DFT results

When the O_i defect in tetragonal ordered Ge0.25Si0.75 [P-4m2, #115] (atomically ordered alloy) is calculated with DFT-r2SCAN, the nearest-neighbour O–Si distance, charge state 0 is 1.63 Å.